Computed values

We ran PET-MAD-S 1.6+D3(BJ) (machine-learned potential) on MgHg3Se3Te in P3m1 (+3% biaxial strain in the (11-20) plane, other dimensions held) and found that its strain energy E_s is 16.55 meV/atom and its mean biaxial stress (tension positive) is 2.764 GPa. We ran HSE06 on ZnGaF5 in Immm (+1.5% uniaxial strain along [100]) (remark: doubtful: two programs disagree under PBEsol) and found that its strain energy E_s is 1.488 meV/atom.